Calculated properties

compound & symmetry & system & functional & remark & result \\
\hline
CuFeOSe & #156 & - & PBE & not the ground state & mean density of states in a window of roughly ±0.4 eV centred on E$_{F}$ 0.709 states/eV per atom; DOS spin polarization near E$_{F}$ -48.11 %; maximum atom-resolved spin moment 3.278 Bohr magnetons \\
ZrCuSiP & #129 & - & PBE & - & mean density of states in a window of roughly ±0.4 eV centred on E$_{F}$ 0.167 states/eV per atom \\
Ba$_{2}$Pd$_{7}$Hg$_{3}$O$_{14}$ & #12 & - & r2SCAN & - & mean density of states in a window of roughly ±0.4 eV centred on E$_{F}$ 0.152 states/eV per atom \\
HfZrSe$_{3}$Te & #156 & S$_{Te}$ center, 1 out of 4 & rev-vdW-DF2 & - & mean density of states in a window of roughly ±0.4 eV centred on E$_{F}$ 0.176 states/eV per atom \\
CaAl$_{2}$Si$_{2}$ & #164 & Ga$_{Al}$ center, 16.7% Ga doping & PBEsol & - & mean density of states in a window of roughly ±0.4 eV centred on E$_{F}$ 0.162 states/eV per atom \\
NaTiWO4 & - & sheet & r2SCAN & - & mean density of states in a window of roughly ±0.4 eV centred on E$_{F}$ 0.360 states/eV per atom; maximum atom-resolved spin moment 0.375 Bohr magnetons \\
Hf$_{2}$TaNbC$_{4}$ & #12 & - & PBE & - & mean density of states in a window of roughly ±0.4 eV centred on E$_{F}$ 0.294 states/eV per atom \\
CaCu5-type YNi$_{5}$ & - & Sr$_{Y}$ center, 1 out of 6 & PBE & - & mean density of states in a window of roughly ±0.4 eV centred on E$_{F}$ 1.151 states/eV per atom; DOS spin polarization near E$_{F}$ -34.35 %; total spin magnetic moment of the cell 9.489 Bohr magnetons; maximum atom-resolved spin moment 0.402 Bohr magnetons \\
Nb2AlC MAX phase & P63/mmc & - & LDA & - & mean density of states in a window of roughly ±0.4 eV centred on E$_{F}$ 0.372 states/eV per atom \\
MgAu$_{2}$Al & #194 & Mg$_{i}^{0}$ center, 32 atoms per supercell & r2SCAN & - & mean density of states in a window of roughly ±0.4 eV centred on E$_{F}$ 0.220 states/eV per atom \\
WC-type niobium mononitride & #187 & C$_{N}$ center, 12.5% C doping, -0.5% biaxial strain in the (0001) plane & r2SCAN & doubtful & mean density of states in a window of roughly ±0.4 eV centred on E$_{F}$ 0.232 states/eV per atom \\
HfTi$_{4}$N$_{5}$ & #12 & S$_{N}$ center (next to 1 Hf and 5 Ti), 1 out of 15 & PBEsol & - & mean density of states in a window of roughly ±0.4 eV centred on E$_{F}$ 0.411 states/eV per atom \\
TaNbS4 & P-3m1 & - & PBE+D3(BJ) & - & mean density of states in a window of roughly ±0.4 eV centred on E$_{F}$ 0.467 states/eV per atom \\
Hf$_{2}$Ti$_{4}$C$_{3}$N$_{3}$ & #8 & Fe$_{Ti}$ center (site 1 of 4), 12.5% Fe doping & r2SCAN & - & mean density of states in a window of roughly ±0.4 eV centred on E$_{F}$ 0.279 states/eV per atom \\
Nb$_{6}$AsP$_{5}$ & #44 & - & PBE & - & mean density of states in a window of roughly ±0.4 eV centred on E$_{F}$ 0.269 states/eV per atom \\
niobium disulphide & - & V$_{S}^{0}$ center in a sheet, 36 atoms per supercell & LDA & doubtful & mean density of states in a window of roughly ±0.4 eV centred on E$_{F}$ 0.549 states/eV per atom \\